Calculated properties

r2SCAN, against HSE06's band edges predicts that a Ni interstitial (Ni<sub>i</sub>) in MgSiAsP (No. 24) has a position of the defect's donor level below E<sub>CBM</sub> of 1.39 eV and a deepest defect level measured from the nearest band edge of 0.50 eV. r2SCAN, against HSE06's band edges gives a B-on-C substitution (B<sub>C</sub>) in 6H-silicon carbide a position of the defect's donor level below E<sub>CBM</sub> of 2.61 eV and an E<sub>A</sub> − E<sub>V</sub> of the dopant of 1.01 eV. a hydrogen-like model (on r2SCAN's band mass) predicts that interstitial Li in Sc2In4O9 (P-3c1) (remark: a hydrogen-like estimate) has a position of the defect's donor level below E<sub>CBM</sub> of 0.02 eV and a deepest defect level measured from the nearest band edge of 0.02 eV. r2SCAN, against HSE06's band edges predicts that a N interstitial (N<sub>i</sub>) in zinc-blende aluminum phosphide (No. 216) has a position of the defect's donor level below E<sub>CBM</sub> of 1.79 eV, an acceptor energy level E<sub>A</sub> measured from the top of the valence band of 1.70 eV and a deepest defect level measured from the nearest band edge of 0.59 eV. a hydrogen-like model (on r2SCAN+rVV10's band mass) gives a Mg interstitial (Mg<sub>i</sub>) in ordered CdSn<sub>0.5</sub>Ge<sub>0.5</sub>As<sub>2</sub> (No. 82) (remark: a hydrogen-like estimate) a position of the defect's donor level below E<sub>CBM</sub> of 0.00 eV and a deepest defect level measured from the nearest band edge of 0.01 eV. r2SCAN+rVV10, against HSE06's band edges gives a Pd-on-Co substitution (Pd<sub>Co</sub>) in BiCoC<sub>3</sub>O<sub>3</sub> (No. 141) a position of the defect's donor level below E<sub>CBM</sub> of 0.50 eV, a deepest defect level measured from the nearest band edge of 0.50 eV, a defect luminescence band maximum of 1.41 eV and a defect capture barrier E<sub>b</sub> (classical) of 1.51 eV. r2SCAN, against HSE06's band edges gives Mn on V's site in SnV4O12 (C2) a position of the defect's donor level below E<sub>CBM</sub> of 2.82 eV, an acceptor energy level E<sub>A</sub> measured from the top of the valence band of 3.23 eV, a deepest defect level measured from the nearest band edge of 1.42 eV, a defect luminescence band maximum of 2.08 eV and a defect capture barrier E<sub>b</sub> (classical) of 1.49 eV. r2SCAN+rVV10, against HSE06's band edges predicts that As on O's site in C6H12O (Pc) has a position of the defect's donor level below E<sub>CBM</sub> of 3.85 eV, an acceptor energy level E<sub>A</sub> measured from the top of the valence band of 4.58 eV, a deepest defect level measured from the nearest band edge of 3.31 eV, a defect luminescence band maximum of 4.03 eV and a defect capture barrier E<sub>b</sub> (classical) of 7.33 eV. r2SCAN, against HSE06's band edges predicts that a Cu-on-Si substitution (Cu<sub>Si</sub>) in silica (No. 72) has a position of the defect's donor level below E<sub>CBM</sub> of 6.96 eV, an acceptor energy level E<sub>A</sub> measured from the top of the valence band of 2.46 eV and a deepest defect level measured from the nearest band edge of 2.90 eV. r2SCAN, against HSE06's band edges predicts that a Li interstitial (Li<sub>i</sub>) in Bi<sub>7</sub>Ta<sub>3</sub>O<sub>18</sub> (No. 1) has a position of the defect's donor level below E<sub>CBM</sub> of 0.63 eV, an acceptor energy level E<sub>A</sub> measured from the top of the valence band of 3.08 eV and a deepest defect level measured from the nearest band edge of 0.63 eV. r2SCAN, against HSE06's band edges predicts that a Cr-on-Cu substitution (Cr<sub>Cu</sub>) in Cu<sub>3</sub>In<sub>2</sub>GaSe<sub>6</sub> (No. 5) has a position of the defect's donor level below E<sub>CBM</sub> of 0.25 eV, a deepest defect level measured from the nearest band edge of 0.25 eV, a defect luminescence band maximum of 0.64 eV and a defect capture barrier E<sub>b</sub> (classical) of 1.58 eV. r2SCAN, against HSE06's band edges predicts that a Zn interstitial (Zn<sub>i</sub>) in Sr<sub>2</sub>PtTiO<sub>6</sub> (No. 87) has a position of the defect's donor level below E<sub>CBM</sub> of 0.24 eV and a deepest defect level measured from the nearest band edge of 0.24 eV. r2SCAN, against HSE06's band edges predicts that a Fe interstitial (Fe<sub>i</sub>) in aluminum monoxycarbide (No. 166) has a position of the defect's donor level below E<sub>CBM</sub> of 1.29 eV and a deepest defect level measured from the nearest band edge of 0.47 eV. r2SCAN+rVV10, against HSE06's band edges gives a Co interstitial (Co<sub>i</sub>) in PbSnTe<sub>2</sub> (No. 166) a position of the defect's donor level below E<sub>CBM</sub> of 0.12 eV, an acceptor energy level E<sub>A</sub> measured from the top of the valence band of 0.62 eV and a deepest defect level measured from the nearest band edge of 0.12 eV. r2SCAN, against HSE06's band edges predicts that a Fe interstitial (Fe<sub>i</sub>) in cubic barium zirconate (No. 221) has a position of the defect's donor level below E<sub>CBM</sub> of 0.73 eV and a deepest defect level measured from the nearest band edge of 2.20 eV. r2SCAN, against HSE06's band edges predicts that an Ag interstitial (Ag<sub>i</sub>) in perovskite YGaO<sub>3</sub> (No. 62) has a position of the defect's donor level below E<sub>CBM</sub> of 0.84 eV, an acceptor energy level E<sub>A</sub> measured from the top of the valence band of 4.97 eV and a deepest defect level measured from the nearest band edge of 1.86 eV.